First-principles data

At the SevenNet-l3i5 (machine-learned potential) level, orthorhombic Cu5Ni6Rh (No. 71) shows a lowest optical phonon at the zone centre (negative if imaginary) of 100.6 cm⁻¹. At the rVV10 level, α-PbO shows a mean electron effective mass of 0.30 electron masses. According to PET-OMat-S (machine-learned potential), Pt3In2 (P63/mmc) (-3% uniaxial strain along [1-100]) has a volume of 19.3 Å³ per atom. According to r²SCAN, orthorhombic InKS2 (No. 56) (cell parameters taken from AgInS2) has a mean distance to the nearest neighbour of 2.662 Å and a mean distance from the K site to its 4 nearest neighbours of 3.115 Å.